DFT results

Task: estimate the r²SCAN+U result for BaPdS$_2$ (Cmcm).
Answer: bulk modulus B$_0$ 45 GPa

Task: estimate the r²SCAN+rVV10 result for ordered CdSe$_{0.2}$S$_{0.8}$ (R3m).
Answer: bulk modulus B$_0$ 61 GPa

Q: What does r2SCAN give for LaSc4Ag5 (P4/mmm)?
A: The bulk modulus B$_0$ is 80 GPa.

Q: What does r2SCAN give for CsCl-type ScZn?
A: The bulk modulus B$_0$ is 83 GPa.

Q: What does r2SCAN give for Fe$_6$CoSi (R$\bar{3}$m)?
A: The bulk modulus B$_0$ is 179 GPa.

Task: estimate the r2SCAN result for CaCd$_2$As$_2$ (P$\bar{3}$m1).
Answer: bulk modulus B$_0$ 55 GPa

Task: estimate the r²SCAN+U+rVV10 result for monoclinic Gd$_2$MoO$_6$.
Answer: bulk modulus B$_0$ 126 GPa

Task: estimate the r2SCAN result for NdBi3O4Cl4 (Pmm2).
Answer: bulk modulus B$_0$ 52 GPa

Q: What does r2SCAN give for orthorhombic YPdAl?
A: The bulk modulus B$_0$ is 103 GPa.

Q: What does r2SCAN give for FeRu$_8$ (I4/mmm)?
A: The bulk modulus B$_0$ is 295 GPa.

Task: estimate the r2SCAN result for Mg2Cu (Fddd).
Answer: bulk modulus B$_0$ 62 GPa

Q: What does r2SCAN give for KBaBP$_2$O$_8$ (Cc)?
A: The bulk modulus B$_0$ is 68 GPa.